First-principles data

compound  space group  system  theory  remark  result
N on O's site in amorphous In-Ga-Zn oxide (In:Ga:Zn = 4:1:1)  -  at an O site originally bonded to Ga at 1.98 Å, Zn at 2.05 Å, In at 2.11 Å, In at 2.21 Å, Fermi level at the conduction band minimum, against ½N2 and ½O2  DD-PBE0  a learned potential made the glass; not checked against measurements, and a related check on crystals missed; one site in one model; may include the glass's own relaxation  defect formation energy, q = -1 3.68 eV
Si  -  Cu in an interstitial position complexed with substitutional Zn, charge +1, spin 1, about C3v symmetry, nucleus: Si with 4 Si at 2.35 Å, 3.83 Å from the atom with the most spin, mean of 3 alike  DD-PBE0 on HSE06 geometries  the ground state is unsure; probably depends on the cell's size  atomic spin population (Voronoi partitioning) 0.029 electrons
(01-12) surface of InF3  -  reaction In* + 3 F* + Ga(NMe2)3(g) → In vacancy + InF2(NMe2)(g) + GaF(NMe2)2(g) at a top In atom (originally bonded to 6 F), cell area 1.17 nm²  ωB97M-V//r2SCAN+rVV10  r2SCAN+rVV10 missed its lab check on which materials etch  total reaction energy per atom removed 4.56 eV
a free-standing (111) film of 8 cation layers cut from monoclinic (P21/c) Hf0.5Zr0.5O2  -  Hf and Zr in alternate planes, with 4 H2O taken up on each face per 49 Å² cell  one-shot HSE06 on r2SCAN+rVV10 orbitals and geometries  this method missed its lab check; sensitive to the arrangement of H; the k-mesh can miss a band edge  depth of the bulk valence band maximum below the higher of the two surface vacuum levels 7.17 eV; bulk-referenced IP of the surface with the lower vacuum energy 7.03 eV
zinc blende Ga0.75Sc0.25N with Lu on 4.17% of the cation sites  -  stress-free, one quasi-random Ga34Sc12Lu2N48 cell  r2SCAN+rVV10  -  ECN(Ga) 4.0; average length of bonds to Ga 1.962 Å; ECN(Sc) 4.0; average length of bonds to Sc 2.072 Å; ECN(Lu) 4.0; average length of bonds to Lu 2.146 Å
the gas-phase reaction MoO2(NMe2)2 → MoO2(NMe2) + NMe2  -  -  a collision-limit estimate on PBE0-D3(BJ)  not checked against measurements  log10 of the upper-bound first-order rate constant (s⁻¹) in the high-pressure limit at 200 °C -15.1; log10 of the upper-bound first-order rate constant (s⁻¹) in the high-pressure limit at 300 °C -8.9; log10 of the upper-bound first-order rate constant (s⁻¹) in the high-pressure limit at 400 °C -4.6
Cu  Fm-3m  Pd_Cu at the 1/2⟨110⟩ edge dislocation, 1/2⟨110⟩(111) slip system, dislocation line along ⟨112⟩, one defect every 8.7 Å along the dislocation  DFT (PBEsol)  the same calculation in r2SCAN missed its lab check  dislocation binding energy Eb (Eb > 0 means attraction) 0.16 eV
the reaction TiCl* + H* → Ti* + HCl* on Si-terminated TiSi(210) (axes b < c < a)  -  -  harmonic transition-state theory on RPBE//rev-vdW-DF2  no saddle was found on the path  common logarithm of the rate constant of the forward reaction in s⁻¹ per site, at 200 °C and unit coverages -9.3; common logarithm of the rate constant of the forward reaction in s⁻¹ per site, at 300 °C and unit coverages -5.0; common logarithm of the rate constant of the forward reaction in s⁻¹ per site, at 400 °C and unit coverages -2.0; log10 of the reverse rate constant in s⁻¹ at 300 °C, per site at unit coverages 13.1
Ru(0001)-p(2×2)-O (θ = 1/4, hcp sites)  -  C atom (bonded to 2 H and 2 C; one of 2 alike) of intact adsorbed tricarbonyl(1,3-cyclohexadiene)ruthenium, adsorbed at a surface density of 0.99 × 10¹⁴ per cm²  RPBE ΔSCF on r2SCAN+rVV10 geometries  not checked against measurements  core-level C 1s binding-energy shift (relative to C bonded to 2 H and 2 C in gaseous Ru(chd)(CO)3, after adding the adsorbate-free surface's work function) -0.75 eV
Y substituting for Hf paired with an O vacancy at the 180° domain wall on (010) in polar orthorhombic (Pca2₁) Hf0.5Zr0.5O2  -  wall retaining the tetragonal pattern and polar-layer alignment and moving with O kept inside its cation tetrahedron, layer-by-layer cation order along [001], q = +1, defect at reduced coordinates (0, 0, 0) and (-0.25, -0.25, 0.25) of the nonpolar parent structure, 3-fold oxygen site, 53 Å² of wall per defect  LDA on r2SCAN+rVV10 geometries  not checked against measurements; the wall slides freely from some places; only estimated from the clean wall's barrier; uncorrected for its images' field, which can attract the wall  overall migration barrier of the domain wall past the defect in the easier direction 1.394 eV; overall DW propagation barrier across the defect site (harder direction) 1.447 eV
gas-phase dissociation GaMe2Ph⁻ → GaMePh + CH3⁻  -  -  ωB97M-V//ωB97X-D3(BJ)  not checked against measurements  0 K dissociation energy 3.30 eV
reaction TiBr4* + Al* → TiBr3* + AlBr* on Al-terminated γ-TiAl(110)  -  -  rev-vdW-DF2  this method missed its lab check  reaction barrier referenced to the separately adsorbed reactants 0.08 eV